With Stillinger-Weber (force field), we obtain for CdHgSe2 (R3m) (-1% biaxial strain in the (0001) plane) a volume of 28 Å³/atom.
Calculations on Ba2CuHgO4 (P4/mmm) (+0.8% biaxial strain in the (100) plane) with PET-OMat-S (machine-learned potential) yield a volume of 19 Å³/atom.
With GFN1-xTB (tight binding), we obtain for MoS9W2 (Cmmm) a volume of 28 Å³/atom.
Calculations on O9Pb3SnTi2 (Cm) with BLYP yield a volume of 16 Å³/atom.
With MACE-MPA-0 (machine-learned potential), we obtain for MgCo2O4 (magnesium cobaltite) (Pmmn) a volume of 10 Å³/atom.
With MACE-MPA-0 (machine-learned potential), we obtain for KScHf2O6 (Amm2) a volume of 14 Å³/atom.
With LAK, we obtain for PtMn3 (Pm-3m) (remark: not the ground state; doubtful) a volume of 16 Å³/atom.
Calculations on CoNiPt (P3m1) (-0.75% uniaxial strain along [11-20]) with DFT-PBEsol yield a volume of 12 Å³/atom.